Computed values

a free-standing (100) film of 7 cation layers cut from rock salt (Fm-3m) MgO, 3×3 cell, bare, doped with 1 Ba for Mg per 79 Å² cell, dopants in the second cation layer / r2SCAN+rVV10 (remark: not checked against measurements) / mean change on doping in the bond vectors of cation layer 1, counted from the face near the dopants: 0.17 Å / mean change on doping in the bond vectors of cation layer 2, counted from the face near the dopants: 0.14 Å / mean change on doping in the bond vectors of cation layer 3, counted from the face near the dopants: 0.04 Å / mean change on doping in the bond vectors of cation layer 4, counted from the face near the dopants: 0.01 Å / mean change on doping in the bond vectors of cation layer 5, counted from the face near the dopants: 0.00 Å / mean change on doping in the bond vectors of cation layer 6, counted from the face near the dopants: 0.00 Å
a free-standing (101) film of 6 cation layers cut from anatase (I41/amd) TiO2, 2×1 cell, bare, doped with 2 N for O and 1 O vacancy per 39 Å² cell, dopants in the middle layers / r2SCAN+rVV10 (remark: not checked against measurements) / mean doping-induced bond-vector change in cation layer 1 from the surface, averaged over both faces: 0.01 Å / mean doping-induced bond-vector change in cation layer 2 from the surface, averaged over both faces: 0.05 Å / mean doping-induced bond-vector change in cation layer 3 from the surface, averaged over both faces: 0.30 Å
freestanding (001)-oriented monoclinic HfO2 (P21/c) thin film with a thickness of 6 cation layers, 2×1 cell, bare, doped with 2 Sm for Hf and 1 O vacancy per 53 Å² cell, dopants in the second cation layer / r2SCAN+rVV10 (remark: not checked against measurements; includes a move of the O vacancy to the surface) / mean change on doping in the bond vectors of cation layer 1, counted from the face near the dopants: 0.72 Å / mean change on doping in the bond vectors of cation layer 2, counted from the face near the dopants: 0.33 Å / mean change on doping in the bond vectors of cation layer 3, counted from the face near the dopants: 0.15 Å / mean change on doping in the bond vectors of cation layer 4, counted from the face near the dopants: 0.07 Å / mean change on doping in the bond vectors of cation layer 5, counted from the face near the dopants: 0.04 Å / mean change on doping in the bond vectors of cation layer 6, counted from the face near the dopants: 0.03 Å
unsupported 6-cation-layer (001) slab cleaved from ferroelectric o-ZrO2 (Pca21), polar axis c, 1×2 cell, with 2 × (OH⁻ added on the positive face and H⁺ added on the negative face), doped with 2 Gd for Zr and 1 O vacancy per 53 Å² cell, dopants in the outermost cation layer at the polarization's positive face / r2SCAN+rVV10 (remark: not checked against measurements; includes a lasting rearrangement of the host) / mean bond-vector displacement upon doping in cation plane 1, counted from the positive polarization face: 0.72 Å / mean bond-vector displacement upon doping in cation plane 2, counted from the positive polarization face: 0.26 Å / mean bond-vector displacement upon doping in cation plane 3, counted from the positive polarization face: 0.08 Å / mean bond-vector displacement upon doping in cation plane 4, counted from the positive polarization face: 0.03 Å / mean bond-vector displacement upon doping in cation plane 5, counted from the positive polarization face: 0.02 Å / mean bond-vector displacement upon doping in cation plane 6, counted from the positive polarization face: 0.01 Å
unsupported 6-cation-layer (100) slab cleaved from ferroelectric o-Hf0.5Zr0.5O2 (Pca21), polar axis c, Hf and Zr in alternate planes, 1×2 cell, bare, doped with 1 Ge for Hf per 51 Å² cell, dopants in the middle layers / r2SCAN+rVV10 (remark: not checked against measurements; includes the doped film's leaving its phase) / average bond-vector distortion on doping, cation layer 1 counted from the higher-vacuum-level face of the undoped film: 0.19 Å / average bond-vector distortion on doping, cation layer 2 counted from the higher-vacuum-level face of the undoped film: 0.27 Å / average bond-vector distortion on doping, cation layer 3 counted from the higher-vacuum-level face of the undoped film: 0.34 Å / average bond-vector distortion on doping, cation layer 4 counted from the higher-vacuum-level face of the undoped film: 0.46 Å / average bond-vector distortion on doping, cation layer 5 counted from the higher-vacuum-level face of the undoped film: 0.48 Å / average bond-vector distortion on doping, cation layer 6 counted from the higher-vacuum-level face of the undoped film: 0.29 Å
7-cation-layer free-standing (0001) slab of hexagonal wurtzite ZnO (P63mc), 2×2 cell, with 2 × (OH⁻ added on the positive face and H⁺ added on the negative face), doped with 1 Ca for Zn per 36 Å² cell, dopants in the middle layers / r2SCAN+rVV10 (remark: not checked against measurements) / mean bond-vector displacement upon doping in cation plane 1, counted from the positive polarization face: 0.02 Å / mean bond-vector displacement upon doping in cation plane 2, counted from the positive polarization face: 0.04 Å / mean bond-vector displacement upon doping in cation plane 3, counted from the positive polarization face: 0.09 Å / mean bond-vector displacement upon doping in cation plane 4, counted from the positive polarization face: 0.12 Å / mean bond-vector displacement upon doping in cation plane 5, counted from the positive polarization face: 0.05 Å / mean bond-vector displacement upon doping in cation plane 6, counted from the positive polarization face: 0.02 Å
freestanding (101)-oriented tetragonal Hf0.5Zr0.5O2 (P42/nmc) thin film with a thickness of 6 cation layers, indexed on a 3.6 × 3.6 × 5.2 Å cell, Hf and Zr in alternate planes, bare, doped with 1 La for Hf and 1 interstitial H per 45 Å² cell, dopants in the outermost cation layer / r2SCAN+rVV10 (remark: not checked against measurements) / mean change on doping in the bond vectors of cation layer 1, counted from the face near the dopants: 0.37 Å / mean change on doping in the bond vectors of cation layer 2, counted from the face near the dopants: 0.12 Å / mean change on doping in the bond vectors of cation layer 3, counted from the face near the dopants: 0.05 Å / mean change on doping in the bond vectors of cation layer 4, counted from the face near the dopants: 0.02 Å / mean change on doping in the bond vectors of cation layer 5, counted from the face near the dopants: 0.01 Å / mean change on doping in the bond vectors of cation layer 6, counted from the face near the dopants: 0.01 Å
freestanding (-111)-oriented monoclinic HfO2 (P21/c) thin film with a thickness of 6 cation layers, bare, doped with 2 Sc for Hf and 1 O vacancy per 44 Å² cell, dopants in the middle layers / r2SCAN+rVV10 (remark: not checked against measurements) / mean doping-induced bond-vector change in cation layer 1 from the surface, averaged over both faces: 0.04 Å / mean doping-induced bond-vector change in cation layer 2 from the surface, averaged over both faces: 0.05 Å / mean doping-induced bond-vector change in cation layer 3 from the surface, averaged over both faces: 0.25 Å
a free-standing (10-10) film of 8 cation layers cut from α (corundum, R-3c) Al2O3, indexed on a 4.8 × 4.8 × 13.0 Å cell, 2×1 cell, bare, doped with 1 Y for Al per 123 Å² cell, dopants in the outermost cation layer / r2SCAN+rVV10 (remark: not checked against measurements) / mean change on doping in the bond vectors of cation layer 1, counted from the face near the dopants: 0.14 Å / mean change on doping in the bond vectors of cation layer 2, counted from the face near the dopants: 0.06 Å / mean change on doping in the bond vectors of cation layer 3, counted from the face near the dopants: 0.04 Å / mean change on doping in the bond vectors of cation layer 4, counted from the face near the dopants: 0.02 Å / mean change on doping in the bond vectors of cation layer 5, counted from the face near the dopants: 0.01 Å / mean change on doping in the bond vectors of cation layer 6, counted from the face near the dopants: 0.01 Å
freestanding (101)-oriented tetragonal ZrO2 (P42/nmc) thin film with a thickness of 6 cation layers, indexed on a 3.6 × 3.6 × 5.2 Å cell, bare, doped with 2 Nd for Zr and 1 O vacancy per 45 Å² cell, dopants in the second cation layer / r2SCAN+rVV10 (remark: not checked against measurements) / mean change on doping in the bond vectors of cation layer 1, counted from the face near the dopants: 0.54 Å / mean change on doping in the bond vectors of cation layer 2, counted from the face near the dopants: 0.38 Å / mean change on doping in the bond vectors of cation layer 3, counted from the face near the dopants: 0.15 Å / mean change on doping in the bond vectors of cation layer 4, counted from the face near the dopants: 0.06 Å / mean change on doping in the bond vectors of cation layer 5, counted from the face near the dopants: 0.03 Å / mean change on doping in the bond vectors of cation layer 6, counted from the face near the dopants: 0.04 Å
vacuum-separated HfO2 (001) slab containing 6 cation planes and constructed from the antipolar orthorhombic structure (space group Pbca), indexed on a 10.0 × 5.2 × 5.0 Å cell, bare, doped with 1 La for Hf and 1 interstitial H per 52 Å² cell, dopants in the middle layers / r2SCAN+rVV10 (remark: not checked against measurements) / mean doping-induced bond-vector change in cation layer 1 from the surface, averaged over both faces: 0.17 Å / mean doping-induced bond-vector change in cation layer 2 from the surface, averaged over both faces: 0.15 Å / mean doping-induced bond-vector change in cation layer 3 from the surface, averaged over both faces: 0.11 Å
a free-standing (101) film of 6 cation layers cut from anatase (I41/amd) TiO2, 2×1 cell, bare, doped with 2 Nd for Ti and 1 O vacancy per 39 Å² cell, dopants in the middle layers / r2SCAN+rVV10 (remark: not checked against measurements) / mean doping-induced bond-vector change in cation layer 1 from the surface, averaged over both faces: 0.05 Å / mean doping-induced bond-vector change in cation layer 2 from the surface, averaged over both faces: 0.21 Å / mean doping-induced bond-vector change in cation layer 3 from the surface, averaged over both faces: 0.70 Å